DFT results

With r²SCAN-L, we obtain for orthorhombic TaHfN (space group Cmmm) a formation energy per atom of -1.08 eV per atom.

With DFT (LDA), we obtain for rhombohedral In$_2$YRbI$_6$ (space group R3) (remark: doubtful: it includes the strain energy of another functional's geometry) a formation energy per atom of -1.31 eV per atom.